r2SCAN+rVV10 predicts that a freestanding (010)-oriented antipolar Pbca ZrO2 thin film with a thickness of 6 cation layers (indexing cell 10.1 Å × 5.3 Å × 5.1 Å, HF uptake of 2 per 51 Å² per side) (remark: not checked against measurements; the bare film is only metastable) has an E_ads per HF on the clean slab (negative if exothermic) of -2.746 eV.

r2SCAN on r2SCAN+rVV10 geometries predicts that an isolated slab with 3 metal-atom layers built from bulk ferroelectric Pca21 HfO2 in the (111) orientation (polarization along the c axis, (1×2) surface cell, 1 O²⁻ added to the positive side and 1 removed from the negative side per 90 Å²) (remark: not checked against measurements) has an energy change relative to the bare film per pair of surface charges added (negative = favorable) of -0.292 eV and a ΔE_vac (P+ surface minus P− surface) of 0.18 eV.

LDA on r2SCAN+rVV10 geometries gives a t-Hf0.5Zr0.5O2 (110) slab in vacuum (P42/nmc, 6 cation layers) (planes indexed in a 3.6 × 3.6 × 5.2 Å lattice, alternating hafnium and zirconium planes, NH replacing oxygen at 1 site(s) per 26 Å² on each face) (remark: not checked against measurements; the bare film is only metastable; it may have no barrier to the lower form; only metastable) a ΔE_rxn of the bare slab with NH3, evolving H2O, per O exchanged for NH (negative if exothermic) of 0.810 eV.